First-principles data

Within r2SCAN+rVV10, wurtzite Al0.75Sc0.25N with Zn on 2.08% of the cation sites and Hf on 2.08% of the cation sites (stress-free, one quasi-random Al34Sc12HfZnN48 cell) is found to have a cell volume normalised by the number of cation sites of 22.68 Å^3, a c/a ratio of 1.552 and an average internal parameter u of 0.3910. Within r2SCAN+rVV10, polar orthorhombic (Pca21) ZrO2 with Zn on 3.12% of the cation sites and compensating vacancies on 1.56% of the O sites (0 GPa, one Zr31ZnO63 quasirandom supercell, lowest of the unconstrained ferroelectric switching paths found, 32 formula units) is found to have a saddle-point volume per cation site of 33.88 Å^3 and a calculated band-gap energy (at the transition state) of 4.3 eV. Within r2SCAN+rVV10, (Ca, Ta) co-doped layered hexagonal GaN with 8.33% Ca and 4.17% Ta on the cation sites, layers held flat (zero stress, one Ga42Ca4Ta2N48 special quasirandom structure (SQS)) is found to have a cell volume normalised by the number of cation sites of 23.06 Å^3 and a c/a ratio of 1.385. polar orthorhombic (Pca21) Hf0.5Zr0.5O2 with Tm on 18.8% of the cation sites and compensating vacancies on 4.69% of the O sites (zero stress, one Hf13Zr13Tm6O61 special quasirandom structure (SQS)) was studied in r2SCAN+rVV10 (remark: the polar phase is strongly distorted), where its cell volume normalised by the number of cation sites equals 34.21 Å^3 and its mean polar displacement of the anions from their fluorite sites equals 0.188 Å. Within r2SCAN+rVV10, Pca2₁ HfO2 with 6.25% Ce on the cation sites ((001) layer under equibiaxial strain of +2%, one Hf30Ce2O64 special quasi-random cell, domain-wall-free switching through Pbcm with oxygen displaced across the cation layers) is found to have a saddle-point volume per cation site of 33.35 Å^3 and a calculated band-gap energy (at the transition state) of 2.0 eV. polar orthorhombic (Pca21) ZrO2 ((111) film at -2% biaxial strain) was studied in r2SCAN+rVV10, where its cell volume normalised by the number of cation sites equals 33.11 Å^3, its mean polar displacement of the anions from their fluorite sites equals 0.304 Å and its mean in-plane stress (tensile positive) equals -8.5 GPa. polar orthorhombic (Pca21) Hf0.5Zr0.5O2 with Ca on 3.12% of the cation sites and compensating vacancies on 1.56% of the O sites ((001) layer under equibiaxial strain of -3%, one Zr16Hf15CaO63 special quasi-random cell, domain-wall-free switching through Pbcm with oxygen displaced across the cation layers) was studied in r2SCAN+rVV10, where its saddle-point volume per cation site equals 32.31 Å^3 and its calculated band-gap energy (at the transition state) equals 3.8 eV. Within r2SCAN+rVV10, polar orthorhombic Hf0.5Zr0.5O2 with both Sn substitution (6.25% of cation sites) and uncompensated O-site vacancies (3.12% of O sites) (σ = 0, one Hf15Zr15Sn2O62 SQS supercell, coherent polarization reversal with polar/spacer layer exchange) is found to have a saddle-point volume per cation site of 33.89 Å^3 and a calculated band-gap energy (at the transition state) of 2.9 eV. Within r2SCAN+rVV10, Gd-substituted wurtzite GaN (33.3% cation-site substitution) (zero stress, one Ga32Gd16N48 special quasirandom structure (SQS)) is found to have a cell volume normalised by the number of cation sites of 26.87 Å^3, a c/a ratio of 1.573 and an average internal parameter u of 0.3872. Sc-doped tetragonal (P42/nmc) HfO2 with Sc on 18.8% of cation sites and compensating vacancies on 4.69% of O sites (zero stress, one Hf26Sc6O61 special quasirandom structure (SQS)) was studied in r2SCAN+rVV10 (remark: the tetragonal cell is distorted, and is tetragonal only on average; nearer to cubic than to tetragonal), where its cell volume normalised by the number of cation sites equals 32.57 Å^3. non-polar orthorhombic (Pbcn) HfO2 with Al on 6.25% of the cation sites, Si on 3.12% of the cation sites and compensating vacancies on 1.56% of the O sites (stress-free, one quasi-random Hf29Al2SiO63 cell) was studied in r2SCAN+rVV10, where its cell volume normalised by the number of cation sites equals 34.93 Å^3. Within r2SCAN+rVV10, wurtzite AlN with C on 2.08% of the anion sites and O on 2.08% of the anion sites (stress-free, Al48CN46O cell) is found to have a cell volume normalised by the number of cation sites of 20.83 Å^3, a c/a ratio of 1.600 and an average internal parameter u of 0.3859. Mg/Si co-substituted wurtzite AlN with cation-site fractions of 16.7% Mg and 16.7% Si ((0001) film, -2% biaxial strain, one Al32Mg8Si8N48 SQS) was studied in r2SCAN+rVV10, where its cell volume normalised by the number of cation sites equals 20.36 Å^3, its c/a ratio equals 1.651, its average internal parameter u equals 0.3763 and its mean in-plane stress (tensile positive) equals -9.7 GPa. polar orthorhombic Hf0.5Zr0.5O2 (space group Pca2₁) ((101) film, +2% biaxial strain, one Hf16Zr16O64 SQS) was studied in r2SCAN+rVV10, where its cell volume normalised by the number of cation sites equals 34.26 Å^3, its mean polar displacement of the anions from their fluorite sites equals 0.266 Å and its mean in-plane stress (tensile positive) equals 6.9 GPa. Sc-substituted wurtzite AlN (16.7% cation-site substitution) (Al40Sc8N48 SQS (one configuration), (0001) film strained biaxially by 0%, homogeneous +P to -P or reverse switching through the layered hexagonal structure) was studied in r2SCAN+rVV10, where its saddle-point volume per cation site equals 19.46 Å^3, its c/a ratio at the transition state equals 1.397 and its calculated band-gap energy (at the transition state) equals 2.4 eV. polar orthorhombic (Pca21) ZrO2 with Y on 18.8% of the cation sites and compensating vacancies on 4.69% of the O sites (stress-free, one quasi-random Zr26Y6O61 cell) was studied in r2SCAN+rVV10 (remark: the polar phase is strongly distorted; a more distorted form of the stress-free polar phase is lower), where its cell volume normalised by the number of cation sites equals 34.69 Å^3 and its mean polar displacement of the anions from their fluorite sites equals 0.178 Å. Within r2SCAN+rVV10, wurtzite AlN doped with 41.7% Sc on the cation sites, with the dopants aligned in continuous columns along the c axis (fully relaxed Al28Sc20N48 supercell) is found to have a cell volume normalised by the number of cation sites of 23.51 Å^3, a c/a ratio of 1.499 and an average internal parameter u of 0.4025. B1-phase ZnO with Mg occupying 58.3% of cation sites (zero stress, one Mg28Zn20O48 special quasirandom structure (SQS)) was studied in r2SCAN+rVV10, where its cell volume normalised by the number of cation sites equals 18.80 Å^3. the planar-constrained layered hexagonal phase of AlN with 8.33% of the cations replaced by Be and 8.33% of the anions by O (zero stress, one Al44Be4N44O4 special quasirandom structure (SQS)) was studied in r2SCAN+rVV10, where its cell volume normalised by the number of cation sites equals 19.04 Å^3 and its c/a ratio equals 1.268. Within r2SCAN+rVV10, B3-type AlN with Lu at 33.3% cation-site occupancy (zero stress, one Al32Lu16N48 special quasirandom structure (SQS)) is found to have a cell volume normalised by the number of cation sites of 24.41 Å^3. Within r2SCAN+rVV10, Lu-substituted wurtzite AlN (25% cation-site substitution) (zero stress, one Al36Lu12N48 special quasirandom structure (SQS)) is found to have a cell volume normalised by the number of cation sites of 23.34 Å^3, a c/a ratio of 1.558 and an average internal parameter u of 0.3897. Within r2SCAN+rVV10, sphalerite-type AlN with Mg and Ti occupying 12.5% and 12.5% of the cation sublattice, respectively (zero stress, one Al36Mg6Ti6N48 special quasirandom structure (SQS)) is found to have a cell volume normalised by the number of cation sites of 21.76 Å^3. Within r2SCAN+rVV10, polar o-ZrO2 with 6.25% of the cations replaced by La, placed by filling adjacent cation planes normal to its b axis in turn, and 1.56% of the O sites vacant for compensation (Zr30La2O63 simulation cell under stress-free conditions, homogeneous 180° switching through the Pbcm structure with oxygen crossing the metal-atom planes) is found to have a saddle-point volume per cation site of 33.78 Å^3 and a calculated band-gap energy (at the transition state) of 3.6 eV. Within r2SCAN+rVV10, Pca2₁ ZrO2 with 6.25% Ce on the cation sites (in-plane lattice fixed to the polar phase's (111) plane at -2% biaxial strain, most stable orientation of this phase, one Zr30Ce2O64 special quasirandom structure) is found to have a cell volume normalised by the number of cation sites of 33.65 Å^3 and a mean in-plane stress (tensile positive) of -7.7 GPa. Within r2SCAN+rVV10, monoclinic ZrO2, space group P21/c, doped with beryllium (3.12% of cation sites) and containing 1.56% compensating oxygen vacancies (in-plane lattice fixed to the polar phase's (001) plane at +2% biaxial strain, most stable orientation of this phase, one Zr31BeO63 special quasirandom structure) is found to have a cell volume normalised by the number of cation sites of 35.24 Å^3 and a mean in-plane stress (tensile positive) of 0.9 GPa. Within r2SCAN+rVV10, Mg-substituted wurtzite ZnO (33.3% cation-site substitution) (σ = 0, Zn32Mg16O48 SQS (one configuration), homogeneous P reversal, wurtzite → h-BN-like → inverted wurtzite) is found to have a saddle-point volume per cation site of 22.54 Å^3, a c/a ratio at the transition state of 1.334 and a calculated band-gap energy (at the transition state) of 2.1 eV. Within r2SCAN+rVV10, B-substituted wurtzite AlN (16.7% cation-site substitution) (zero stress, one Al40B8N48 special quasirandom structure (SQS)) is found to have a cell volume normalised by the number of cation sites of 19.10 Å^3, a c/a ratio of 1.604 and an average internal parameter u of 0.3812. Within r2SCAN+rVV10, layered hexagonal (held flat) AlN with Sc on 25% of the cation sites (clamped to the wurtzite phase's (0001) plane at +1% biaxial strain, one quasi-random Al36Sc12N48 cell) is found to have a cell volume normalised by the number of cation sites of 20.23 Å^3, a c/a ratio of 1.358 and a mean in-plane stress (tensile positive) of -21.6 GPa. Gd-substituted wurtzite AlN (33.3% cation-site substitution) (Al32Gd16N48 SQS (one configuration), (0001) film strained biaxially by +2%, homogeneous +P to -P or reverse switching through the layered hexagonal structure) was studied in r2SCAN+rVV10 (remark: 4f levels left out), where its saddle-point volume per cation site equals 24.75 Å^3, its c/a ratio at the transition state equals 1.433 and its calculated band-gap energy (at the transition state) equals 1.7 eV. In,Nb-codoped polar orthorhombic HfO2 (Pca2₁) with 3.12% In and 3.12% Nb on the cation sites (0 GPa, one Hf30InNbO64 quasirandom supercell, lowest of the unconstrained ferroelectric switching paths found, 32 formula units) was studied in r2SCAN+rVV10, where its saddle-point volume per cation site equals 32.86 Å^3 and its calculated band-gap energy (at the transition state) equals 3.7 eV. polar orthorhombic (Pca21) ZrO2 with Tm on 12.5% of the cation sites and compensating vacancies on 3.12% of the O sites (zero stress, one Zr28Tm4O62 special quasirandom structure (SQS)) was studied in r2SCAN+rVV10, where its cell volume normalised by the number of cation sites equals 34.39 Å^3 and its mean polar displacement of the anions from their fluorite sites equals 0.221 Å. Mg-substituted wurtzite ZnO (66.7% cation-site substitution) (Mg32Zn16O48 SQS (one configuration), (0001) film strained biaxially by -1%, homogeneous +P to -P or reverse switching through the layered hexagonal structure) was studied in r2SCAN+rVV10, where its saddle-point volume per cation site equals 20.44 Å^3, its c/a ratio at the transition state equals 1.408 and its calculated band-gap energy (at the transition state) equals 3.2 eV.